Simulation summary

Task: estimate the vdW-DF2 result for C2H6 adsorbed on bare cubic TaN(100), distorted (coverage 0.65 per nm², intact) (remark: the same calculation in r2SCAN+rVV10 missed its lab check; the thin slab distorts; the surface is metastable, as it has a lower form).
Answer: adsorption energy (negative if bound) -0.23 eV

Task: estimate the HSE06-D3//r2SCAN+rVV10 result for CO on Si(100)-(2×1) with each dimer atom capped by a single Cl (associative (non-dissociative) adsorption at 0.85 nm⁻²) (remark: not checked against measurements).
Answer: adsorption energy (negative if bound) -0.12 eV

Q: What does RPA@PBEsol//r2SCAN+rVV10 give for pyridine adsorbed on α-cristobalite SiO2(101) with 2.4 OSiMe3 and 2.4 OH per nm² (associative (non-dissociative) adsorption at 0.61 nm⁻²) (remark: not checked against measurements; one of several forms of this termination)?
A: The adsorption energy (negative if bound) is -0.61 eV.

Task: estimate the rev-vdW-DF2 result for MoCp(CO)2(NO) adsorbed on Mo(110) precovered with 11.4 O per nm² (1.75 nm² cell) (remark: this method missed its lab check on clean surfaces; the layer rearranges into a higher form than its reference, and a lower one may exist; the layer has a lower arrangement that the search missed).
Answer: adsorption energy (negative if bound) -3.02 eV

Q: What does rev-vdW-DF2 give for Al(iPr-amd)(C2H5)2 adsorbed on Al-terminated θ-CuAl2(001) (iPr-amd: N,N'-diisopropylacetamidinate) (remark: this method missed its lab check)?
A: The adsorption energy (negative if bound) is -1.01 eV and the formation energy (against Al(s), CH4(g), NH3(g) and H2(g)) is 7.21 eV.

Q: What does RPBE give for H₂Se adsorbed at the bare (100) facet of TiN (associative (non-dissociative) adsorption at 0.86 nm⁻²) (remark: the same calculation in r2SCAN+rVV10 missed its lab check; the program warned about an electronic state)?
A: The adsorption energy (negative if bound) is -0.07 eV.

Task: estimate the rev-vdW-DF2 result for the SiHF₃ adsorbate on the Co/Si-terminated CoSi(100) facet (remark: this method missed its lab check).
Answer: adsorption energy (negative if bound) -1.18 eV and formation energy (against HF(g), SiH4(g) and H2(g)) -5.09 eV

Q: What does vdW-DF2 give for SiH(NMe2)3 adsorbed on bare CoSi2(111), ending in a Si-Co-Si trilayer (associative (non-dissociative) adsorption at 0.91 nm⁻²) (remark: not checked against measurements; at best metastable, as a reacted form is lower in r2SCAN+rVV10)?
A: The adsorption energy (negative if bound) is -0.54 eV.